Simulation summary

Q: What does OFR2 give for Ti$_3$MoSi$_4$ (titanium molybdenum silicide) [No. 6] ((001) biaxial strain, ε = -4.5%)?
A: The average DOS within approximately ±0.2 eV of the Fermi level is 0.579 states/eV per atom.

Q: What does PBEsol give for the Mg-Y-Co compound Mg$_3$Y$_2$Co$_2$ [No. 12] ((010) biaxial strain, ε = +1.5%)?
A: The average DOS within approximately ±0.2 eV of the Fermi level is 0.783 states/eV per atom, the E$_{strain}$ is 1.532 meV atom⁻¹ and the mean in-plane normal stress in the tension-positive convention is 0.810 GPa.

Q: What does TPSS give for NiPdSi [P4/nmm]?
A: The average DOS within approximately ±0.2 eV of the Fermi level is 0.136 states/eV per atom.

Task: estimate the WC result for Bi2AsSeCl [I-4m2].
Answer: average DOS within approximately ±0.2 eV of the Fermi level 0.109 states/eV per atom

Q: What does SCAN give for Ta$_3$B$_4$ (tantalum boride) [No. 71] ((001) biaxial strain, ε = +1.2%)?
A: The average DOS within approximately ±0.2 eV of the Fermi level is 0.265 states/eV per atom.

Q: What does revTPSS give for the Ta-Pt compound TaPt$_2$ [No. 227]?
A: The average DOS within approximately ±0.2 eV of the Fermi level is 0.961 states/eV per atom.

Task: estimate the PBEsol result for AgCuZnGeTe4 [I-4] (-1% biaxial strain in the (001) plane).
Answer: average DOS within approximately ±0.2 eV of the Fermi level 0.116 states/eV per atom, E$_{strain}$ 1.001 meV atom⁻¹ and mean in-plane normal stress in the tension-positive convention -0.562 GPa

Q: What does PBEsol give for NiAg5In4 [C2/m] (+2.4% biaxial strain in the (001) plane)?
A: The average DOS within approximately ±0.2 eV of the Fermi level is 0.455 states/eV per atom and the mean in-plane normal stress in the tension-positive convention is 2.244 GPa.

Task: estimate the SCAN+rVV10 result for the Zr-Ta-Ru compound ZrTaRu$_2$ [No. 123].
Answer: average DOS within approximately ±0.2 eV of the Fermi level 0.772 states/eV per atom and mean Fermi velocity ⟨v$_F$⟩ 3.653 10⁵ m/s

Q: What does PBEsol give for CdCu8 [I4/mmm]?
A: The average DOS within approximately ±0.2 eV of the Fermi level is 0.302 states/eV per atom, the shear modulus (VRH average) is 49.91 GPa, the E$_{Hill}$ is 134.8 GPa, the C$_{11}$ is 232.0 GPa, the C$_{12}$ is 84.54 GPa and the C$_{13}$ is 134.5 GPa.

Q: What does rMS-RPBEl give for the Mn-Co-Zn compound MnCoZn$_2$ [No. 123]?
A: The average DOS within approximately ±0.2 eV of the Fermi level is 0.452 states/eV per atom, the mean Fermi velocity ⟨v$_F$⟩ is 4.822 10⁵ m/s, the near-E$_F$ spin polarization is -41.30 % and the maximum spin magnetic moment on a single atom is 3.531 μ_B.

Q: What does AM05 give for the La-Rh-Fe-Bi compound La$_2$Rh$_4$FeBi$_3$ [No. 115] (remark: not the ground state)?
A: The average DOS within approximately ±0.2 eV of the Fermi level is 0.776 states/eV per atom, the near-E$_F$ spin polarization is -18.38 % and the maximum spin magnetic moment on a single atom is 2.925 μ_B.